Computed values

ωB97M-V/SMD//B3LYP-D4 gives the first intermediate in the aqueous cleavage of the Si-N bond of Si(OH)3-NHSiH3 (a cluster model of silicon nitride) by F⁻ with NH4⁺ (3 further explicit waters, etchant at 1 mol/L, its parts already together, associative path; at this point: adduct) a Wiberg bond order between the central Si and the leaving N of 0.74, an IAO atomic charge at the Si centre of 1.86 e, a net atomic charge of the leaving N from IAO population analysis of -1.19 e and a WBI(Si–F, new bond) of 0.43.

ωB97M-V/SMD//B3LYP-D4 gives the first transition state in the aqueous cleavage of the Si-N bond of SiF-NH at a corner of the cage Si4(NH)6, whose other corners bear H (a cluster model of silicon nitride) by acid hydrolysis with H3O⁺ (3 further explicit waters, etchant at 1 mol/L, associative path; at this point: Si-O forms) a Wiberg bond order between the central Si and the leaving N of 0.55, an IAO atomic charge at the Si centre of 1.85 e, a net atomic charge of the leaving N from IAO population analysis of -0.95 e and a forming-bond Si–O Wiberg index of 0.12.

ωB97M-V/SMD//B3LYP-D4 predicts that the intermediate in the aqueous cleavage of the Si-N bond of Si(OH)3-NH2 (a cluster model of silicon nitride) by HF2⁻ (3 further explicit waters, etchant at 1 mol/L, associative path; at this point: adduct) has a Wiberg bond order between the central Si and the leaving N of 0.43, an IAO atomic charge at the Si centre of 1.90 e, a net atomic charge of the leaving N from IAO population analysis of -0.78 e and a WBI(Si–F, new bond) of 0.50.

ωB97M-V/SMD//B3LYP-D4 gives the second transition state in the aqueous cleavage of the Si-N bond of Si(NH2)3-NHSiH3 (a cluster model of silicon nitride) by water (helped by NH4⁺) (3 further explicit waters, etchant at 1 mol/L, associative path; at this point: H transfer) a Wiberg bond order between the central Si and the leaving N of 0.72, an IAO atomic charge at the Si centre of 1.72 e and a net atomic charge of the leaving N from IAO population analysis of -1.16 e.

ωB97M-V/SMD//B3LYP-D4 gives intermediate IM1 of aqueous-phase Si-N bond hydrolysis facilitated by H$_3$PO$_4$ in the Si3N4 model cluster Si(NH$_2$)$_3$-NHSiH$_3$ (3 further explicit waters, etchant at 1 mol/L, associative path; at this point: adduct) a Wiberg bond order between the central Si and the leaving N of 0.69, an IAO atomic charge at the Si centre of 1.71 e, a net atomic charge of the leaving N from IAO population analysis of -1.16 e and a WBI(Si–O, new bond) of 0.42.

ωB97M-V/SMD//B3LYP-D4 gives the third transition state in the aqueous cleavage of the Si-N bond of Si(OPO(OH)2)(OH)2-NHSiH3 (a cluster model of nitride in phosphoric acid) by water (helped by H3PO4) (3 further explicit waters, etchant at 1 mol/L, associative path; at this point: Si-N breaks) a Wiberg bond order between the central Si and the leaving N of 0.17, an IAO atomic charge at the Si centre of 1.92 e and a net atomic charge of the leaving N from IAO population analysis of -0.99 e.

ωB97M-V/SMD//B3LYP-D4 gives the third intermediate in the aqueous cleavage of the Si-N bond of Si(NH2)2F-NHSiH3 (a cluster model of silicon nitride) by water (helped by H2SO4) (3 further explicit waters, etchant at 1 mol/L, its parts already together, associative path; at this point: adduct) a Wiberg bond order between the central Si and the leaving N of 0.70, an IAO atomic charge at the Si centre of 1.79 e and a net atomic charge of the leaving N from IAO population analysis of -1.19 e.

ωB97M-V/SMD//B3LYP-D4 predicts that the first intermediate formed when aqueous HF cleaves the Si-N bond of the silicon nitride model cluster Si(NHSiH$_3$)$_2$(NH$_2$)-NH$_2$ (3 further explicit waters, etchant at 1 mol/L, associative path; at this point: adduct) has a Wiberg bond order between the central Si and the leaving N of 0.74, an IAO atomic charge at the Si centre of 1.75 e, a net atomic charge of the leaving N from IAO population analysis of -1.00 e and a WBI(Si–F, new bond) of 0.45.

ωB97M-V/SMD//B3LYP-D4 predicts that the sixth transition state in the aqueous cleavage of the Si-N bond of Si(NH2)2(OH)-NHSiH3 (a cluster model of silicon nitride) by HF (3 further explicit waters, etchant at 1 mol/L, associative path; at this point: H transfer) has a Wiberg bond order between the central Si and the leaving N of 0.44, an IAO atomic charge at the Si centre of 1.80 e and a net atomic charge of the leaving N from IAO population analysis of -0.94 e.

ωB97M-V/SMD//B3LYP-D4 gives the second intermediate in the aqueous cleavage of the Si-N bond of Si(NH2)F2-N(SiH3)2 (a cluster model of silicon nitride) by F⁻ (3 further explicit waters, etchant at 1 mol/L, associative path; at this point: adduct) a Wiberg bond order between the central Si and the leaving N of 0.58, an IAO atomic charge at the Si centre of 1.88 e, a net atomic charge of the leaving N from IAO population analysis of -1.33 e and a WBI(Si–O, new bond) of 0.59.

ωB97M-V/SMD//B3LYP-D4 predicts that the fifth intermediate in the aqueous cleavage of the Si-N bond of Si(OSiH3)(NH2)2-NHSiH3 (a cluster model of silicon oxynitride) by HF with H3O⁺ (3 further explicit waters, etchant at 1 mol/L, its parts already together, associative path; at this point: adduct) has a Wiberg bond order between the central Si and the leaving N of 0.47, an IAO atomic charge at the Si centre of 1.81 e, a net atomic charge of the leaving N from IAO population analysis of -0.94 e and a WBI(Si–F, new bond) of 0.51.

ωB97M-V/SMD//B3LYP-D4 predicts that the first intermediate in the aqueous cleavage of the Si-N bond of SiF3-NHSiH3 (a cluster model of silicon nitride) by NH2OH (by its O) (3 further explicit waters, etchant at 1 mol/L, associative path; at this point: adduct) has a Wiberg bond order between the central Si and the leaving N of 0.81, an IAO atomic charge at the Si centre of 1.98 e, a net atomic charge of the leaving N from IAO population analysis of -1.20 e and a WBI(Si–O, new bond) of 0.37.

ωB97M-V/SMD//B3LYP-D4 gives the second transition state in the aqueous cleavage of the Si-N bond of Si(NH2)3-N(SiH3)2 (a cluster model of silicon nitride) by water (3 further explicit waters, in pure water, associative path; at this point: H transfer) a Wiberg bond order between the central Si and the leaving N of 0.44, an IAO atomic charge at the Si centre of 1.71 e and a net atomic charge of the leaving N from IAO population analysis of -1.16 e.

ωB97M-V/SMD//B3LYP-D4 gives the fifth intermediate in the aqueous cleavage of the Si-N bond of Si(NH2)3-NHSiH3 (a cluster model of silicon nitride) by water (helped by NH4⁺) (3 further explicit waters, etchant at 1 mol/L, associative path; at this point: adduct) a Wiberg bond order between the central Si and the leaving N of 0.39, an IAO atomic charge at the Si centre of 1.71 e, a net atomic charge of the leaving N from IAO population analysis of -0.94 e and a WBI(Si–O, new bond) of 0.84.

ωB97M-V/SMD//B3LYP-D4 gives the second intermediate minimum on the reaction profile for Si–N scission by HF$_2$⁻ in the water-solvated silicon nitride model cluster Si(NH$_2$)$_2$F-NHSiH$_3$ (1 further explicit water, etchant at 1 mol/L, associative path; at this point: adduct) a Wiberg bond order between the central Si and the leaving N of 0.77, an IAO atomic charge at the Si centre of 1.86 e and a net atomic charge of the leaving N from IAO population analysis of -1.19 e.

ωB97M-V/SMD//B3LYP-D4 predicts that the first intermediate in the aqueous cleavage of the Si-N bond of Si(NH2)2(OH)-NHSiH3 (a cluster model of silicon nitride) by HF with HCl (3 further explicit waters, etchant at 1 mol/L, its parts already together, associative path; at this point: adduct) has a Wiberg bond order between the central Si and the leaving N of 0.82, an IAO atomic charge at the Si centre of 1.85 e, a net atomic charge of the leaving N from IAO population analysis of -1.18 e and a WBI(Si–F, new bond) of 0.50.

ωB97M-V/SMD//B3LYP-D4 predicts that the second TS of Si-N bond scission by the OH⁻ ion in aqueous solution (Si(OH)$_3$-NH$_2$ cluster model of silicon nitride) (4 further explicit waters, etchant at 1 mol/L, associative path; at this point: H transfer) has a Wiberg bond order between the central Si and the leaving N of 0.54, an IAO atomic charge at the Si centre of 1.83 e and a net atomic charge of the leaving N from IAO population analysis of -0.89 e.

ωB97M-V/SMD//B3LYP-D4 predicts that the second transition state in the aqueous cleavage of the Si-N bond of Si(NHSiH3)2(NH2)-NH2 (a cluster model of silicon nitride) by H3PO4 (3 further explicit waters, etchant at 1 mol/L, associative path; at this point: Si-N breaks) has a Wiberg bond order between the central Si and the leaving N of 0.12, an IAO atomic charge at the Si centre of 1.80 e and a net atomic charge of the leaving N from IAO population analysis of -0.86 e.

ωB97M-V/SMD//B3LYP-D4 gives the second transition state in the aqueous cleavage of the Si-N bond of Si(NHSiH3)2(NH2)-NHSiH3 (a cluster model of silicon nitride) by acid hydrolysis with H3O⁺ (3 further explicit waters, etchant at 1 mol/L, associative path; at this point: H transfer) a Wiberg bond order between the central Si and the leaving N of 0.72, an IAO atomic charge at the Si centre of 1.71 e and a net atomic charge of the leaving N from IAO population analysis of -1.16 e.

ωB97M-V/SMD//B3LYP-D4 predicts that the fifth transition state in the aqueous cleavage of the Si-N bond of Si(NH2)F2-NH2 (a cluster model of silicon nitride) by acid hydrolysis with H3O⁺ (3 further explicit waters, etchant at 1 mol/L, associative path; at this point: Si-N breaks and H transfer) has a Wiberg bond order between the central Si and the leaving N of 0.08, an IAO atomic charge at the Si centre of 1.96 e and a net atomic charge of the leaving N from IAO population analysis of -0.85 e.

ωB97M-V/SMD//B3LYP-D4 gives the second transition state in the aqueous cleavage of the Si-N bond of Si(OH)3-NH2 (a cluster model of silicon nitride) by H3PO4 with H3O⁺ (3 further explicit waters, etchant at 1 mol/L, its parts already together, associative path; at this point: Si-N breaks and H transfer) a Wiberg bond order between the central Si and the leaving N of 0.06, an IAO atomic charge at the Si centre of 1.95 e and a net atomic charge of the leaving N from IAO population analysis of -0.87 e.

ωB97M-V/SMD//B3LYP-D4 predicts that the first transition state in the aqueous cleavage of the Si-N bond of Si(NH2)3-NH2 (a cluster model of silicon nitride) by F⁻ with NH4⁺ (3 further explicit waters, etchant at 1 mol/L, its parts already together, associative path; at this point: Si-F forms) has a Wiberg bond order between the central Si and the leaving N of 0.80, an IAO atomic charge at the Si centre of 1.74 e, a net atomic charge of the leaving N from IAO population analysis of -1.00 e and a forming-bond Si–F Wiberg index of 0.18.

ωB97M-V/SMD//B3LYP-D4 gives the second transition state in the aqueous cleavage of the Si-N bond of SiCl(OH)2-NHSiH3 (a cluster model of nitride with leftover Cl) by OH⁻ (3 further explicit waters, etchant at 1 mol/L, associative path; at this point: Si-N breaks and 2 H transfers) a Wiberg bond order between the central Si and the leaving N of 0.50, an IAO atomic charge at the Si centre of 1.70 e and a net atomic charge of the leaving N from IAO population analysis of -1.02 e.

ωB97M-V/SMD//B3LYP-D4 gives the fourth intermediate in the aqueous cleavage of the Si-N bond of Si(NH2)3-NHSi(OH)3 (a cluster model of silicon nitride) by water (3 further explicit waters, in pure water, associative path; at this point: adduct) a Wiberg bond order between the central Si and the leaving N of 0.42, an IAO atomic charge at the Si centre of 1.72 e, a net atomic charge of the leaving N from IAO population analysis of -0.96 e and a WBI(Si–O, new bond) of 0.96.